{"compound": "ordered Hf0.5Zr0.5O2", "space_group": "Pc", "system": "vacant oxygen site (VO), polar orthorhombic phase, Hf and Zr in alternate (001) planes, charge -1, spin 1/2, on the O site with 2 Hf and 2 Zr at a mean 2.19 Å, about C1 symmetry, nucleus: Zr with 6 O at 2.10 to 2.26 Å, 3.33 Å from the atom with the most spin", "method": "DD-PBE0 on HSE06 geometries", "remark": "hardly checked against measurements for such a metal; the orbital term is left out, and may be large; the isotropic part lacks core polarization", "axial hyperfine parameter b of ⁹¹Zr (defined by A∥ = a + 2b) [MHz]": -6.71}
{"compound": "monoclinic ZrO2", "space_group": "P21/c", "system": "oxygen self-interstitial (O(i)), charge +1, spin 1/2, about C1 symmetry, nucleus: Zr with 8 O at 2.07 to 2.59 Å, 2.59 Å from the atom with the most spin", "method": "DD-PBE0 on HSE06 geometries", "remark": "this charge is never the stable one; the isotropic part lacks core polarization", "axial hyperfine parameter b of ⁹¹Zr (defined by A∥ = a + 2b) [MHz]": 0.07}